With DFT (r2SCAN), we obtain for ZnCdHg6S4Te2Se2 (Cm) a mean interatomic distance between cadmium and its 4 nearest neighbouring atoms of 2.651 Å and a mean interatomic distance between zinc and its 4 nearest neighbouring atoms of 2.489 Å.

With AM05, we obtain for MoWPt2 (C2/m) an average DOS within approximately ±0.4 eV of the Fermi level of 0.662 states/eV per atom.

Calculations on a S atom occupying an O lattice site (S_O) in delafossite copper indium oxide (R-3m) (1 in 14) with DFT (r2SCAN) yield a substitutional energy of 2.4 eV.

With r²SCAN+D3(BJ), we obtain for an isolated sheet of AsSeCl (P2_1/m) (1 layer) an ionization potential (IP) of 6.3 eV.

Calculations on a neutral missing Al atom (V_Al) (site 3 of 3) in AgAl5 intermetallic (P4/mmm) (24-atom cell) with DFT (r2SCAN) yield an average outward relaxation of the first-neighbor shell around the defect of -0.031 Å and a max. displacement of host atoms of 0.071 Å.

With DFT (r2SCAN), we obtain for MgPt4Pd4 (I4/mmm) a ΔE_f of -0.3 eV per atom.

Calculations on a neutral Ni-on-In antisite in LiZrNiIn (F-43m) (32-atom cell) with r²SCAN+rVV10 yield a net spin magnetisation per cell of 2.944 μB and a highest spin magnetic moment among all atomic sites of 1.136 μB.

With N12, we obtain for a Si atom occupying a C lattice site (Si_C) (site 4 of 4) in tantalum vanadium carbide Ta7VC8 (P-1) (1 in 16) (remark: doubtful: it includes the strain energy of another functional's geometry) a substitutional energy of 2.0 eV.